We ran LDA+U+SOC on the (0001) surface of NiGeO3 (R-3) (4.5 Å film) (remark: doubtful: it includes the strain energy of another functional's geometry) and found that its surface energy is 1.12 J/m2.
We ran r2SCAN+rVV10 on a (11-20)-oriented surface of scandium monoselenide (ScSe) (P-6m2, hexagonal) (16.3 Å film) and found that its surface energy is 1.03 J/m2.
We ran GGA-PBEsol on the (10-11) Al3 Mg3 Zn1 surface (P6_3/m, hexagonal) (7.7 Å film) and found that its surface energy is 0.95 J/m2.
When the (11-20) Ca2 Ga2 La1 Zn2 surface (R-3m, rhombohedral) (8.8 Å film) is calculated with r2SCAN+D3(BJ) (remark: doubtful: it includes the strain energy of another functional's geometry), the surface energy is 1.17 J/m2.
We ran HSE on the (010) La6 Ru2 Zn1 surface (C2/m, monoclinic) (7.8 Å film) (remark: doubtful: it includes the strain energy of another functional's geometry) and found that its surface energy is 0.74 J/m2.
We ran GGA-PBEsol on the (010) Ca6 Se1 Te5 surface (C2/m, monoclinic) (19.8 Å film) and found that its surface energy is 0.66 J/m2.
We ran r²SCAN on the (100) C1 S5 Y5 surface (C2/m, monoclinic) (11.5 Å film) and found that its surface energy is 1.38 J/m2.
When the (001) Mg1 Sb1 Zr1 surface (I4/mmm, tetragonal) (14.7 Å film) is calculated with HSE (remark: doubtful: it includes the strain energy of another functional's geometry), the surface energy is 0.55 J/m2.
We ran SevenNet-l3i5 (machine-learned potential) on the (100) Al1 Ba1 F1 Si1 surface (P4/nmm, tetragonal) (16.8 Å film) and found that its surface energy is 0.54 J/m2.
We ran SevenNet-0 (machine-learned potential) on the (001) Ti4 W1 surface (P2_1/m, monoclinic) (6.9 Å film) and found that its surface energy is 2.26 J/m2.
When the (100) Hf1 Pt8 surface (I4/mmm, tetragonal) (16.8 Å film) is calculated with r²SCAN, the surface energy is 2.25 J/m2.
We ran vdW-DF3-opt2 on the (101) Al5 Cu1 surface (P4/mmm, tetragonal) (13.6 Å film) (remark: doubtful: it includes the strain energy of another functional's geometry) and found that its surface energy is 1.16 J/m2.
We ran vdW-DF-cx on the (001) Sb1 Ta1 Ti1 surface (I4/mmm, tetragonal) (14.3 Å film) (remark: doubtful: it includes the strain energy of another functional's geometry) and found that its surface energy is 1.02 J/m2.
We ran PET-OMat-S (machine-learned potential) on the (010) surface of BeCd2SeTe2 (Imm2) (4.3 Å film) and found that its surface energy is 0.19 J/m2.
When the (110) Mg1 O3 V1 surface (Cmcm, orthorhombic) (18.6 Å film) is calculated with r²SCAN, the surface energy is 1.29 J/m2.
We ran r²SCAN on the (010) Mo6 Nb1 W3 surface (P2_1/m, monoclinic) (6.7 Å film) and found that its surface energy is 3.23 J/m2.